Calculated properties

Task: estimate the HSE06 ΔSCF on r²SCAN geometries result for an O atom (neighbours Ga at 1.82 Å (which has 4 O), Ga at 1.85 Å (4 O), Zn at 1.94 Å (4 O)) in amorphous InGaZnO4 of low density (5.24 g/cm³) (defect-free, quenched sample 7) (remark: not checked against measurements; a learned potential made the glass).
Answer: O 1s core-level shift (CLS) from the mean O binding energy in the pristine film 0.52 eV

Q: What does PBEsol on HSE06 geometries give for Ta incorporated on the Hf sublattice in monoclinic hafnia (P2₁/c, monoclinic) (charge 0, spin 1/2, about C1 symmetry)?
A: The N↑ − N↓ summed over all Hf atoms is 0.15 electrons, the N↑ − N↓ summed over all O atoms is 0.29 electrons and the N↑ − N↓ summed over all Ta atoms is 0.56 electrons.

Q: What does CCSD(T)//ωB97X-D3(BJ) give for the gas-phase ion-pair formation e⁻ + PO(OMe) → PO⁻ + OCH3⁺ (rearranged) + e⁻ (remark: not checked against measurements)?
A: The thermodynamic threshold (T = 0 K) is 10.40 eV.

Task: estimate the RPBE//rev-vdW-DF2 result for HCl* → Cl* + H* on CO-precovered Ir(111) (5.8 CO/nm²) (1.03 nm² cell) (remark: any barrier to entering the layer is left out).
Answer: energy of the activated complex relative to the reactant in the gas phase 0.44 eV

Q: What does RPBE//rev-vdW-DF2 give for the reaction Ru(C2H5)Cp(CO)2* → RuCp(CO)2* + C2H5* on Ru(0001) precovered with 1.9 (Cp) per nm² (1.59 nm² cell) (remark: the reactant is unbound in this method, so this means little)?
A: The energy barrier for the surface reaction from the adsorbed initial state is 0.98 eV.

Q: What does r²SCAN+rVV10//rev-vdW-DF2 give for *CoH(PF₃)₂ → *Co(PF₃)₂ + *H over Co(0001) (remark: this method puts whole depositions too far uphill; a bond is so stretched that an adsorbate may be little more than its pieces; a ligand is bound by another atom than usual)?
A: The reaction energy with each species adsorbed separately is -0.60 eV.

Q: What does HSE06 ΔSCF on r²SCAN+rVV10 geometries give for a surface Si atom (bonded to 3 Si, and to N of the adsorbate; 0.4 Å below the adsorbate-free surface's top heavy atom; one of 2 alike) beside intact adsorbed SiH2(NMe2)2 on bare Si(100) in the p(2×2) buckled-dimer reconstruction (coverage 0.85 per nm²) (remark: its lab check passed, but had no case like this; partly dissociated, with a bond stretched by over 18%)?
A: The EB(Si 2p3/2) (adsorbate-free surface E_vac = 0, calibrated to one experimental line) is 104.99 eV and the silicon 2p3/2 core-electron binding energy shift (ΔCEBE) from the same level in the substrate is 0.69 eV.

Q: What does DLPNO-CCSD(T)/CBS//B3LYP-D4 plus ωB97M-V/SMD solvation give for the aqueous cleavage of the Si-N bond of SiF3-NHSiH3 (a cluster model of silicon nitride) by NH2O⁻ (3 further explicit waters, etchant at 1 mol/L, associative path) (remark: this method missed its lab check)?
A: The Gibbs free energy of the reactant complex relative to the separated reactants at 25 °C is -1.3 kJ mol⁻¹, the G(TS1) − G(separated reactants) for Si–N bond formation with H transfer at 25 °C is 18.8 kJ mol⁻¹, the G(first intermediate, adduct) − G(separated reactants) at 25 °C is -43.4 kJ mol⁻¹, the Gibbs energy of the second transition state relative to the separated reactants (Si-O forms and Si-N breaks, 25 °C) is -13.2 kJ/mol, the ΔG of the second intermediate vs. separated reactants (adduct, 25 °C) is -66.3 kJ mol⁻¹ and the G(TS3, Si-O forming) − G(separated reactants) at 25 °C is -22.1 kJ mol⁻¹.

Q: What does LDA on r²SCAN+rVV10 geometries give for a free-standing (-111) film of 6 cation layers cut from monoclinic (P21/c) Hf0.5Zr0.5O2 (Hf and Zr in alternate planes, bare, doped with 1 Ti for Hf per 44 Å² cell, dopants in the second cation layer) (remark: the same calculation in r2SCAN+rVV10 missed its lab check)?
A: The segregation energy ΔE_seg with respect to the slab's middle layers (negative values favour segregation) is 0.026 eV per Ti.

Q: What does harmonic transition-state theory on optB88-vdW//rev-vdW-DF2 give for the reaction Al(MeCp)I2* → AlI2* + (MeCp)* on Al/Sc-terminated Al3Sc(111) (remark: the same calculation in rev-vdW-DF2 missed its lab check on barriers)?
A: The log10 of the rate constant of the forward reaction in s⁻¹ at 200 °C is 10.3, the log10 of the rate constant of the forward reaction in s⁻¹ at 300 °C is 10.6, the log10 of the rate constant of the forward reaction in s⁻¹ at 400 °C is 10.9, the log10 kb (s⁻¹ per site, unit coverages) at 300 °C is 8.3 and the log10 of the reaction probability per incident gas molecule at 300 °C is 0.0.

Q: What does DFT-PBEsol give for an isolated Ru adatom at a close-packed step edge of W(110) (remark: the same calculation in r2SCAN+rVV10 missed its lab check on metal adatoms)?
A: The adsorption energy of the adatom attached to the step from the lower terrace, free-atom reference (negative = bound) is -7.793 eV.

Task: estimate the rev-vdW-DF2 result for butanal adsorbed on TiN(111), with a full layer of O in the places of the next N (coverage 1.08 per nm², intact) (remark: not checked against measurements; an idealized termination; a bond of the surface opens).
Answer: energy of adsorption, negative when adsorption is favorable -0.71 eV

Q: What does DFT-r2SCAN give for the vacancy-H pair (V_C–Hᵢ) in 4H-silicon carbide (4H polytype, charge 0, Cs symmetry, local vibrational mode: the highest of 2, mainly a stretch of Si-H) (remark: rough, as the stretch pulls hard on its neighbours)?
A: The wave number within the harmonic approximation is 1402 cm-1, the harmonic frequency calculated in the 96-atom host supercell with one k-point is 1364 cm-1, the harmonic LVM frequency ω after D-for-H substitution at the defect is 1023 cm-1 and the ω_harm (²⁸Si → ³⁰Si at one Si 1.59 Å from defect H) is 1401 cm-1.

Q: What does harmonic transition-state theory on RPBE//rev-vdW-DF2 give for the reaction SiClI3* → SiI3* + Cl* on Si-terminated Mo3Si(110) (remark: only an estimate, as no saddle converged; further bonds break past the saddle)?
A: The log10 of the rate constant of the forward reaction in s⁻¹ at 200 °C is 3.7, the log10 of the rate constant of the forward reaction in s⁻¹ at 300 °C is 5.4, the log10 of the rate constant of the forward reaction in s⁻¹ at 400 °C is 6.6, the log10 kb (s⁻¹ per site, unit coverages) at 300 °C is 2.3 and the log10 of the reaction probability per incident gas molecule at 300 °C is -5.3.

Q: What does scalar-relativistic CCSD(T) give for the isolated neutral Cs–W diatomic system (lowest electronic state found, relative to the separate atoms) (remark: not checked against measurements; lacks spin-orbit coupling, which matters here; less sure, as one determinant describes the pair poorly)?
A: The V(r = 2.6 Å) is -0.432 eV and the V(r = 2.8 Å) is -0.923 eV.

Task: estimate the r²SCAN+SOC + Boltzmann transport with a constant relaxation time result for Ir₅Sn₇ (I4mm, tetragonal) (r2SCAN structure) (remark: the same calculation in r2SCAN missed its lab check on Hall coefficients for a constant mean free path).
Answer: 295 K ordinary Hall coeff. (low field, B along a, − for electrons, + for holes) 11.3 ×10⁻¹⁰ m³/C, low-field ordinary RH (295 K, H ∥ c) 10.4 ×10⁻¹⁰ m³/C and direction-averaged ordinary low-field Hall coefficient RH at 295 K (negative for electrons) 11.0 ×10⁻¹⁰ m³/C

Q: What does ωB97X-D3(BJ) give for the transition state of the gas-phase ligand exchange Ir(acac)(CO)2 + SiH3N(CH3)2 → Ir(N(CH3)2)(CO)2 + SiH3OC(CH3)(CHC(CH3)(O)) (singlet path, step 2 of 2; acac: acetylacetonate)?
A: The separation of the silicon and oxygen atoms between which the reaction forms a bond is 1.72 Å and the Mayer bond order of the Si–O bond formed in the reaction is 0.93.

Q: What does HSE06 on r²SCAN+rVV10 geometries give for La–Al co-doped polar o-phase ZrO₂ (Pca2_1) with La on 6.25% and Al on 6.25% of cation sites, compensated by vacancies on 3.12% of O sites (stress-free, one quasi-random Zr28La2Al2O62 cell, uniform polarization reversal with the polar and spacer layers swapping roles) (remark: not checked against measurements; the polar phase is strongly distorted; includes an atom's hop to another site)?
A: The energy barrier for polarization reversal is 34.5 meV per formula unit.

Q: What does rev-vdW-DF2 give for the reaction Mo(PhEt)* → Mo* + PhEt* on Mo(110) (PhEt: ethylbenzene) (remark: this method missed its lab check)?
A: The energy barrier for the surface reaction from the adsorbed initial state is 0.45 eV.

Task: estimate the DFT-HSE06 result for V_O in amorphous In-Ga-Zn-O (In:Ga:Zn = 3:2:1 at. ratio) (174-atom sample no. 7) (remark: a learned potential made the glass; not checked against measurements).
Answer: migration energy for long-range transport measured from the global-minimum site, charge state +2 1.17 eV

Task: estimate the rev-vdW-DF2 result for a stack of α-In2Se3-type Ga2Se3 (fourfold side down), α-In2Se3-type Ga2Se3 (fourfold side down) and α-In2Se3-type Ga2Se3 (fourfold side up) (bottom to top) in AbBcA BcCaB CbAaC stacking (sites lettered from the bottom, anions in capitals) (remark: not checked against measurements).
Answer: lattice parameter fixed to that of the isolated monolayer 3.808 Å

Q: What does DFT-r2SCAN give for an O atom (bonded to 2 In and 1 Zn; 3.55 Å from the defect) at an O vacancy holding one H (charge -1; as H on metal; the missing O was bonded to 2 In and 2 Zn; nearest metals Zn at 1.8 Å, In at 2.0 Å, In at 2.3 Å, Zn at 2.4 Å and Zn at 3.3 Å) in amorphous In-Zn oxide (In:Zn = 1:3) (remark: not checked against measurements; a learned potential made the glass; it may ionize in a larger cell; metals trap two of the electrons, and in HSE06 such forms are almost never as stable as charge +1; without the cell's charged background, about 0.2 eV higher per unit of positive charge; with the core hole its sign may differ)?
A: The initial-state ΔBE(O 1s) vs. the O mean in the defect-free film is -0.61 eV and the initial-state ΔBE(O 1s) vs. the same atom without the defect is 0.13 eV.

Task: estimate the DFT-r2SCAN result for the Σ31 (651)[-111] symmetric tilt grain boundary in bcc Ta (remark: may depend on the cell's size).
Answer: shortest Ta–Ta interatomic distance 2.61 Å

Task: estimate the ωB97M-V//r²SCAN+rVV10 result for the reaction O-H* + Hf(OtBu)4 → O-Hf(OtBu)3* + tBuOH (Hf(OtBu)4 = tetrakis(tert-butoxo)hafnium) on hydroxylated m-ZrO₂(1̄11) with 4.5 bridging OH/nm² (1.33 nm² cell) (remark: r2SCAN+rVV10 missed its lab check on barriers; includes a rearrangement of the surface).
Answer: barrier height measured from the adsorbed state 0.65 eV